Computed values

crystal & case & method & remark & integrated IR absorption intensity per cell, polarised along the surface normal [km/mol] \\
\hline
OH-terminated α-cristobalite SiO2(101) with 4.9 single Si-OH groups per nm² & band of the antisymmetric N-C stretch of CH3 bonded to N (mixed with the rock of CH3 bonded to N; the higher in wavenumber of 2 such; one mode per cell) at the reacting site after the step O-HfCl3* + Me2NNH2 → O-HfCl2(NHNMe2)* + HCl (earlier: HfCl4 binds at O-H and loses Cl as HCl), A_cell = 1.6 nm² & r²SCAN+rVV10 & not checked against measurements; the product may have lower forms & 0.9 \\